Calculated properties

Compound & Symmetry & Theory & Result \\
\hline
HfPtAl & P$\bar{6}$2m & DFT-r2SCAN & shortest Pt–Al distance 2.58 Å; shortest Hf–Pt distance 2.80 Å \\
Sr2PmPaS6 & P21/c & r2SCAN+rVV10 & shortest Pa–S distance 2.62 Å; shortest Pm–S distance 2.78 Å; shortest Sr–S distance 2.97 Å \\
Sc$_{8}$Fe$_{2}$In & Imm2 & DFT-r2SCAN & shortest Sc–Fe distance 2.55 Å; shortest Sc–In distance 2.86 Å \\
Ba3SrY8Cu4O20 & Pm & DFT-r2SCAN & shortest Cu–O distance 1.96 Å; shortest Y–O distance 2.27 Å; shortest Sr–O distance 2.51 Å; shortest Ba–O distance 2.56 Å \\